| Compound | System | Functional | Remark | Isotropic ⁹¹Zr HFCC [MHz] |
|---|---|---|---|---|
| m-zirconium dioxide | carbon interstitial defect ($\mathrm{C_{i}}$), charge +3, spin 1/2, about C1 symmetry, nucleus: Zr with 7 O at 2.02 to 2.37 Å, 4.56 Å from the atom with the most spin | PBEsol on HSE06 geometries | this charge is never the stable one; the isotropic part is numerically unsure by about 3 MHz; the isotropic part lacks core polarization | -9.37 |